## ordered Si0.5Sn0.5(010) surface (Imm2), 3.7 Å film with H-terminated surfaces
PBE results
ionization energy: 5.05 eV

## NbMo2, (10-10) thin film, roughly 12 Å in thickness, a {211} face of the cubic parent, outermost molybdenum substituted with rhenium
r2SCAN results
work function Φ: 4.43 eV